Calculated properties

Calculations on PdCo3 in Imm2, #44 (magnetic ordering: ferromagnetic) with DFT-PBEsol yield a density of states within about 0.4 eV of the Fermi level of 0.968 states/eV per atom, a spin polarisation near the Fermi level of -67.11 % and a largest spin moment on one atom of 1.737 μB.
Calculations on a 2D slab of GaN (gallium nitride) with GFN1-xTB (tight binding) (remark: without LO-TO splitting) yield a highest zone-center phonon frequency of 542 cm-1.
With DFT-PBEsol, we obtain for Cu5Ni4Co in P-6m2, #187 (at p = 10 GPa) a net magnetic moment of 0.16 μB/atom.
With SevenNet-l3i5 (machine-learned potential), we obtain for ordered Ta0.5Nb0.5As0.5P0.5 in Cm, #8 (remark: without LO-TO splitting) a highest zone-center phonon frequency of 353 cm-1.